Computed values

Nb$_5$As$_4$ (#87), $\mathrm{Ti_{Nb}}$ center (12-fold site), 1 in 15 / DFT-r2SCAN / energy of substitution -0.1 eV
Heusler Co$_2$MnSi, $\mathrm{Au_{Mn}}$ center, 1 in 8 / DFT-HSE06 (remark: doubtful: it includes the strain energy of another functional's geometry) / energy of substitution 1.6 eV
Mo$_5$V$_3$N$_8$ (#164), $\mathrm{As_{N}}$ center (next to 3 Mo and 3 V), 1 in 16 / DFT-r2SCAN / energy of substitution 3.7 eV
SnGe$_8$Si$_3$ (#156), $\mathrm{As_{Ge}}$ center (site 1 of 8), 1 in 32 / r2SCAN+rVV10 / energy of substitution 0.5 eV
δ′-dititanium nitride (#141), $\mathrm{Al_{Ti}}$ center, 1 in 20 / DFT-HSE06 / energy of substitution 1.7 eV
fluorite-type Sn$_2$Pt (#225), $\mathrm{Al_{Sn}}$ center, 1 in 16 / DFT-r2SCAN / energy of substitution -0.8 eV
Pd$_3$CaSi$_2$ (#44), $\mathrm{As_{Si}}$ center (site 2 of 2), 1 in 12 / DFT-PBEsol / energy of substitution 0.7 eV
TaRuAu (I4mm), Ga substituting for Au, 1 in 9 / optPBE-vdW / energy of substitution -0.5 eV
Sc3ZrGe2C2 (P3m1), Hf substituting for Zr, 1 in 4 / SevenNet-l3i5 (machine-learned potential) / energy of substitution -0.2 eV
chalcopyrite-type zinc germanium phosphide, $\mathrm{Rh_{Ge}}$ center, 1 in 10 / r2SCAN+rVV10 / energy of substitution 0.9 eV
MoKPO$_5$Cl (#129), $\mathrm{Si_{P}}$ center, 1 in 4 / r2SCAN+D3(BJ)-ATM / energy of substitution -0.9 eV
CuRhV$_6$ (#200), $\mathrm{Pt_{Rh}}$ center, 1 in 4 / r2SCAN+rVV10 / energy of substitution -0.5 eV
Cu$_2$SrGeSe$_4$ (#40), $\mathrm{Bi_{Ge}}$ center, 1 in 4 / DFT-r2SCAN / energy of substitution 1.1 eV
CoFeAs (#189), $\mathrm{Mn_{Fe}}$ center, 1 in 9 / DFT-PBEsol / energy of substitution -0.3 eV
β-As2Te3 (R-3m), Si substituting for As, 1 in 14 / PBEsol+D3(BJ) (remark: doubtful: it includes the strain energy of another functional's geometry) / energy of substitution 0.1 eV
GaFeMn$_2$C (#10), $\mathrm{N_{C}}$ center, 1 in 6 / PET-OMat-S (machine-learned potential) / energy of substitution -0.7 eV
Sr$_3$BaSb$_2$O (#107), $\mathrm{Cl_{O}}$ center, 1 in 5 / DFT (LDA) (remark: doubtful: it includes the strain energy of another functional's geometry) / energy of substitution 3.2 eV
2H-molybdenum disulphide, $\mathrm{Ga_{Mo}}$ center, 1 in 8 / PET-OMat-S (machine-learned potential) (remark: doubtful: it includes the strain energy of another functional's geometry) / energy of substitution 4.3 eV
Pt$_3$Mg (#65), $\mathrm{Cd_{Mg}}$ center, 1 in 8 / DFT-PBEsol / energy of substitution 1.2 eV
rhombohedral Sb (R-3m), Ti substituting for Sb, 1 in 32 / DFT-r2SCAN / energy of substitution 0.9 eV
Ga$_2$PtIrLa (#67), $\mathrm{Cu_{Pt}}$ center, 1 in 6 / optB88-vdW (remark: doubtful: it includes the strain energy of another functional's geometry) / energy of substitution 1.5 eV
V$_2$Nb$_3$C$_2$N$_3$ (#156), $\mathrm{Mo_{Nb}}$ center (site 1 of 3), 1 in 12 / BEEF-vdW (remark: doubtful: it includes the strain energy of another functional's geometry) / energy of substitution 0.2 eV
CdGePAs (#5), $\mathrm{Sb_{Ge}}$ center, 1 in 10 / r2SCAN+D3(BJ)-ATM (remark: doubtful) / energy of substitution 1.3 eV
Sc3VRu4 (P4/mmm), Hf substituting for Sc (14-fold site), 1 in 12 / PET-OMAD-S (machine-learned potential) / energy of substitution -0.5 eV
C15 Co$_2$Ti, $\mathrm{Ge_{Ti}}$ center, 1 in 8 / PET-OMat-S (machine-learned potential) / energy of substitution 0.9 eV
Ru$_2$BiScO$_6$ (#146), $\mathrm{Hf_{Sc}}$ center, 1 in 4 / r2SCAN+SOC (remark: doubtful: it includes the strain energy of another functional's geometry) / energy of substitution 0.1 eV
δ-SnAu (#194), $\mathrm{Cr_{Au}}$ center, 1 in 16 / DFT-HSE06 / energy of substitution 0.4 eV
CdRb$_2$Ge (#63), $\mathrm{Si_{Ge}}$ center, 1 in 8 / DFT-HSE06 / energy of substitution 0.5 eV
Y4SnPTe2 (P2/m), Se substituting for Te (site 1 of 2), 1 in 8 / PET-MAD-S 1.6 (machine-learned potential) / energy of substitution -0.5 eV
Bi$_2$Pd$_9$Pt (#123), $\mathrm{Ni_{Pd}}$ center (site 2 of 4), 1 in 18 / DFT-PBEsol / energy of substitution 0.7 eV
PtRh$_2$Sc (#123), $\mathrm{Ti_{Sc}}$ center, 1 in 8 / DFT-PBEsol / energy of substitution 0.0 eV
LiTaO$_3$ (lithium tantalate) (#63), $\mathrm{Br_{O}}$ center (next to 2 Li and 1 Ta), 1 in 18 / DFT-PBEsol / energy of substitution 3.9 eV